Calculated properties

compound & system & functional & remark & energy of the heaped or upright form less the flat-lying form [eV] \\
\hline
Sb_4 on Ru(0001) with every fcc hollow filled by H & unreacted with the surface & RPBE & the same calculation in r2SCAN+rVV10 missed its lab check & 1.44 \\
Nb_6 adsorbed on F-covered α-cristobalite SiO$_2$(101) (4.9 F/nm²) & unreacted with the surface & PBEsol & the same calculation in r2SCAN+rVV10 missed its lab check; may include a change of the surface itself; rests on an intact structure that is metastable against reacting with the surface & -3.27 \\